DFT results

When the reaction Si-CH3 + CH3OH → Si-OCH3 + CH4 of one molecule with one Si-CH3 bond in hydrogenated amorphous SiC with 42 atomic percent hydrogen (simulated as Si40C44H60) (at one 1.85 Å bond chosen for a low-lying TS, where the attacked Si has 4 C neighbors and the leaving C has 3 H and 1 Si, at 105°, 111° and 116° to the bond) is calculated with rev-vdW-DF2 on r2SCAN+rVV10 geometries (remark: not checked against measurements; the glass is a bond-switching model), the insertion energy of the intact molecule from the gas phase to a site beside the bond in the empty glass is 0.22 eV.
When a S-on-O substitution in ordered Hf0.5Zr0.5O2 (#7) (polar orthorhombic phase, Hf and Zr in alternate (001) planes, charge +3, spin 1/2, on the O site with 2 Hf and 1 Zr at a mean 2.11 Å, about C1 symmetry, nucleus: O with 1 S at 2.06 Å, 2 Hf at 2.21 to 2.35 Å and 2 Zr at 2.30 to 2.37 Å, 2.06 Å from the atom with the most spin) is calculated with HSE06 (remark: this charge is never the stable one), the ¹⁷O hyperfine coupling (Axx + Ayy + Azz)/3 is -91.4 MHz, the anisotropic ¹⁷O hyperfine coupling constant b (A∥ = a + 2b) is -49.6 MHz, the electric quadrupole interaction constant eQV_zz/h of O-17 is -5.54 MHz, the EFG asymmetry parameter η is 0.22, the ∫(ρ↑ − ρ↓) dV over the atom's Voronoi cell is 0.299 electrons and the l = 0 projected spin population in the atom's PAW sphere is 0.012 electrons.
We ran ωB97X-D3(BJ) on gaseous LaCl2(NiPr2)⁻ (doublet, anion of: dichloro(diisopropylamido)lanthanum) and found that its zero-point energy EZP is 5.331 eV.
When a ferroelectric o-phase (Pca21) Hf0.5Zr0.5O2 (001) layer between two grounded Ta-terminated TaN (111) contacts (8 cation planes thick, ordered alloy, rock-salt TaN strained to fit the film, abrupt single-domain model, polarization counted from cubic fluorite, with 1/2 O removed and 1/2 N added for each outermost cation at its top interface, polarized away from the top interface) is calculated with HSE06 band edges on the r2SCAN+rVV10 line-up (remark: this method missed its lab check; an electrode reconstructed), the electron barrier Φe at the interface with negative bound polarization charge is 1.78 eV, the conduction-band offset from the electrode Fermi level (P toward the interface) is 2.27 eV, the hole Schottky barrier height with polarization pointing away from the interface is 4.00 eV and the hole injection barrier at the electrode to which the polarization points is 3.51 eV.
When a surface Hf atom (bonded to 6 O; 0.9 Å below the adsorbate-free surface's top heavy atom) beside reacted HCOOH (split into CHO2 (on Hf) and H (on O)) on bare monoclinic-phase HfO2 (001) substrate (adsorbed at an areal density of 0.95/nm²) is calculated with r2SCAN ΔSCF on r2SCAN+rVV10 geometries (remark: its lab check passed, but had no case like this; the surface is metastable, as it has a lower form; its calibration, in a metal, may not carry over; other products may be lower; less sure for a transition metal in a compound), the Hf 4f7/2 binding energy (referenced to the vacuum level of the adsorbate-free surface, calibrated to one measured line) is 22.14 eV.
We ran ωB97X-D3(BJ) on the transition state of the gas-phase abstraction Ru(cod)(CO)3 + OH → Ru(cyclo[CH2CH2CHCHCH2CHCHCH])(CO)3 + H2O (doublet path; cod: 1,5-cyclooctadiene) and found that its length of the breaking C–H bond is 1.28 angstrom, its MBO of the breaking C–H bond is 0.59, its O-H distance (forming bond) is 1.34 angstrom and its MBO(O···H) for the bond being formed is 0.37.
When Cl2 on a free-standing WS2 monolayer (undissociated, 0.72 molecules/nm²) is calculated with r2SCAN+rVV10, the closest nonbonded contact between adsorbate Cl and surface S is 2.82 angstrom and the largest Δd(Cl-Cl) on adsorption is 0.042 angstrom.
When substitutional As paired with Cl in an interstitial position in c-Si (M_tot = 0 μ_B at q = +2, M_tot = 1 μ_B at q = +1) is calculated with r2SCAN (remark: one charge is never the lowest (negative U); the pair isn't bound at some charges; from an extrapolated curve; such barriers missed their lab check, and real ones can be far lower), the classical h⁺ capture barrier (CCD curve crossing, q_initial = +1) is 0.01 eV.